When Sb on Sn's site in Ca6SnO8 [Fm-3m] (in the growth that favours it most) is calculated with r²SCAN with HSE06 band edges, the formation energy at the VBM for charge state +1 is -3.62 eV and the formation energy at the VBM for charge state -1 is 4.97 eV.

We ran r²SCAN with HSE06 band edges on interstitial O in tetragonal lanthanum oxytelluride (La$_{2}$O$_{2}$Te) [I4/mmm, #139] (growth conditions giving the lowest defect formation energy) (remark: further charges may be stable) and found that its formation energy at the VBM for charge state 0 is 1.01 eV and its formation energy at the VBM for charge state -2 is 3.49 eV.